DFT results

[transition-state theory on r²SCAN+rVV10] Si0.5Ge0.5(100) with Si–OH and Ge–H on every dimer, alternating between the two sides of the row, etch step (*GeH)(*Si)2Si(OH) + HCl(g) → (*GeH)(*Si)2SiCl + H2O(g) (HCl replacing OH), initial d(Si–O) = 1.66 Å, d(Si–Si) = 2.35 and 2.36 Å, d(Si–Ge) = 2.47 Å at the reacting Si, 1.66 Å bond cleaved, 1.22 nm² supercell (remark: this method missed its lab check on barriers; one random arrangement of the alloy): log10 of the rate of crossing the barrier in s⁻¹ (from the gas at 1 Torr, per free site, 25 °C) = -5.2, log10 of the rate of crossing the barrier in s⁻¹ (from the gas at 1 Torr, per free site, 250 °C) = -2.0, log10 of the rate of crossing the barrier in s⁻¹ (from the gas at 1 Torr, per free site, 600 °C) = -0.2, log10 of the rate constant of crossing the barrier in s⁻¹ (from the adsorbed state, 25 °C) = -2.7, log10 of the rate constant of crossing the barrier in s⁻¹ (from the adsorbed state, 250 °C) = 3.7, log10 of the rate constant of crossing the barrier in s⁻¹ (from the adsorbed state, 600 °C) = 7.0
[transition-state theory on rev-vdW-DF2//r²SCAN+rVV10] hydrogen-passivated germanium (110) surface outside the reaction site, reaction BCl3(g) → BCl2* + Cl* (dissociative adsorption) at two bonded surface atoms (bare Ge and bare Ge), surface supercell of 1.36 nm² (remark: r2SCAN+rVV10 missed its lab check on barriers; a barrierless path may exist): log10 of the rate of crossing the barrier in s⁻¹ (from the gas at 1 Torr, per free site, 300 °C) = 3.3, log10 of the rate of crossing the barrier in s⁻¹ (from the gas at 1 Torr, per free site, 400 °C) = 3.1, log10 of the rate of crossing the barrier in s⁻¹ (from the gas at 1 Torr, per free site, 500 °C) = 3.0, log10 of the rate constant of crossing the barrier in s⁻¹ (from the adsorbed state, 300 °C) = 11.5, log10 of the rate constant of crossing the barrier in s⁻¹ (from the adsorbed state, 400 °C) = 11.5, log10 of the rate constant of crossing the barrier in s⁻¹ (from the adsorbed state, 500 °C) = 11.6